| crystal | case | theory | remark | reaction energy from isolated reactants to isolated products [eV] |
|---|---|---|---|---|
| In DB (neighbors: 2 P, 1 O) near the Al<sub>2</sub>O<sub>3</sub>/InP(001) interface (In-terminated InP) | 0.4 Å into the InP from interface 2, the lower cation-terminated (001) face of InP against Al2O3, total charge 0, reaction: among the atoms of In• + HF, a step that breaks In-O, In-O, Al-O and O-H and forms In-O, In-O, In-O and O-H | RPBE | one path at one site in one model; not checked against measurements | 1.23 |
| As dangling bond (back-bonds to one As, one Ga and one In) near Al<sub>2</sub>O<sub>3</sub> on In<sub>0.5</sub>Ga<sub>0.5</sub>As(001) with an As-terminated surface | 1.4 Å into the In0.5Ga0.5As from interface 2, the lower As-terminated (001) face of In0.5Ga0.5As against Al2O3, total charge 0, reaction: As• + H2 → As-H + H | RPBE | one path at one site in one model; the released atom ends up bonded, not free; not checked against measurements | 1.93 |
| near-interface Si dangling-bond defect backed by one Si and two O in SiO<sub>2</sub> on Si(001) (model 2) | 0.9 Å into the amorphous SiO2 from interface 1, total charge 0, reaction: Si• + HF → Si-F + H | HSE06 | one path at one site in one model; the released atom ends up bonded, not free; an end point may not be fully relaxed; not checked against measurements | -0.46 |
| threefold-coordinated N with a dangling bond (bonded to two Ga and one Al) near Si<sub>3</sub>N<sub>4</sub>/Al<sub>0.25</sub>Ga<sub>0.75</sub>N interfaces on polar Al<sub>0.25</sub>Ga<sub>0.75</sub>N faces | 1.0 Å into the Al0.25Ga0.75N from interface 2, the N face, (000-1), of Al0.25Ga0.75N against Si3N4, total charge 0, reaction: N• + H2 → N-H + H | HISS | one path at one site in one model; the dangling bond's spin starts on another atom; the bonds that change differ from those named; the released atom ends up bonded, not free; an end point may not be fully relaxed; not checked against measurements | 0.18 |